r2SCAN+rVV10 run on rutile niobium(IV) oxide finished: intraband plasma frequency for a-axis polarisation = 3.10 eV, Drude plasma frequency for E ∥ b = 3.10 eV, plasma frequency for light polarized along c = 6.71 eV, maximum directional plasma frequency ω_p,max = 6.71 eV
r²SCAN run on LaMgSb2 (Pbcm) finished: intraband plasma frequency for a-axis polarisation = 0.29 eV, Drude plasma frequency for E ∥ b = 1.35 eV, plasma frequency for light polarized along c = 5.63 eV, r2SCAN plasma frequency anisotropy ω_p,max/ω_p,mid = 4.2
r2SCAN+rVV10 run on YGaH2 (Cmcm) finished: intraband plasma frequency for a-axis polarisation = 6.22 eV, Drude plasma frequency for E ∥ b = 3.02 eV, plasma frequency for light polarized along c = 3.57 eV, maximum directional plasma frequency ω_p,max = 6.22 eV
r2SCAN+rVV10 run on Hf2Au3 (I4/mmm) finished: intraband plasma frequency for a-axis polarisation = 3.88 eV, Drude plasma frequency for E ∥ b = 3.88 eV, plasma frequency for light polarized along c = 2.06 eV, maximum directional plasma frequency ω_p,max = 3.88 eV
r2SCAN+rVV10 run on SnF3 (R-3c) finished: intraband plasma frequency for a-axis polarisation = 3.56 eV, Drude plasma frequency for E ∥ b = 3.56 eV, plasma frequency for light polarized along c = 3.56 eV, maximum directional plasma frequency ω_p,max = 3.56 eV
r2SCAN+rVV10 run on SbSe2 (P-3m1) finished: intraband plasma frequency for a-axis polarisation = 4.12 eV, Drude plasma frequency for E ∥ b = 4.12 eV, plasma frequency for light polarized along c = 2.95 eV, maximum directional plasma frequency ω_p,max = 4.12 eV
r²SCAN run on BaNb3O6 (P6322) finished: intraband plasma frequency for a-axis polarisation = 2.44 eV, Drude plasma frequency for E ∥ b = 2.44 eV, plasma frequency for light polarized along c = 0.14 eV
r2SCAN+rVV10 run on Ge2Te3 (R-3m) finished: intraband plasma frequency for a-axis polarisation = 4.73 eV, Drude plasma frequency for E ∥ b = 4.73 eV, plasma frequency for light polarized along c = 3.49 eV, maximum directional plasma frequency ω_p,max = 4.73 eV
r2SCAN+rVV10 run on Cu4S5 (R3m) finished: intraband plasma frequency for a-axis polarisation = 4.08 eV, Drude plasma frequency for E ∥ b = 4.08 eV, plasma frequency for light polarized along c = 1.56 eV, maximum directional plasma frequency ω_p,max = 4.08 eV
r²SCAN run on PtGaO2 (P63/mmc) finished: intraband plasma frequency for a-axis polarisation = 5.56 eV, Drude plasma frequency for E ∥ b = 5.56 eV, plasma frequency for light polarized along c = 0.47 eV
r2SCAN+rVV10 run on CaInSe2 (Fd-3m) finished: intraband plasma frequency for a-axis polarisation = 2.01 eV, Drude plasma frequency for E ∥ b = 2.01 eV, plasma frequency for light polarized along c = 2.01 eV, maximum directional plasma frequency ω_p,max = 2.01 eV
r2SCAN+rVV10 run on Ca6PdSi2 (P-62m) finished: intraband plasma frequency for a-axis polarisation = 1.18 eV, Drude plasma frequency for E ∥ b = 1.18 eV, plasma frequency for light polarized along c = 2.03 eV, maximum directional plasma frequency ω_p,max = 2.03 eV
r2SCAN+rVV10 run on LaMg2Bi2 (P-3m1) finished: intraband plasma frequency for a-axis polarisation = 3.89 eV, Drude plasma frequency for E ∥ b = 3.89 eV, plasma frequency for light polarized along c = 1.14 eV, maximum directional plasma frequency ω_p,max = 3.89 eV
r2SCAN+rVV10 run on CaIn3F8 (Pm-3m) finished: intraband plasma frequency for a-axis polarisation = 2.52 eV, Drude plasma frequency for E ∥ b = 2.52 eV, plasma frequency for light polarized along c = 2.52 eV, maximum directional plasma frequency ω_p,max = 2.52 eV
r2SCAN+rVV10 run on Pd3Se4 (C2/m) finished: intraband plasma frequency for a-axis polarisation = 3.28 eV, Drude plasma frequency for E ∥ b = 3.44 eV, plasma frequency for light polarized along c = 3.81 eV, maximum directional plasma frequency ω_p,max = 4.13 eV
r2SCAN+rVV10 run on In4O6F (P-43m) finished: intraband plasma frequency for a-axis polarisation = 2.25 eV, Drude plasma frequency for E ∥ b = 2.25 eV, plasma frequency for light polarized along c = 2.25 eV, maximum directional plasma frequency ω_p,max = 2.25 eV